DFT results

Compound  System  Functional  Remark  Hf 4f7/2 core-level binding energy (CLBE, from the surface's pre-adsorption vacuum level, aligned to one measured peak) [eV]
hydroxylated m-HfO2(-111) with terminal and bridging OH coverages of 2.3 and 2.3 nm⁻²  surface Hf atom (bonded to 7 O; 1.9 Å below the adsorbate-free surface's top heavy atom) beside reacted ClF3 (split into ClF2 (on Hf) and F (on Hf)), 0.76 nm⁻² coverage  HSE06 ΔSCF on r2SCAN+rVV10 geometries  its lab check passed, but had no case like this; its calibration, in a metal, may not carry over; other products may be lower; less sure for a transition metal in a compound  21.47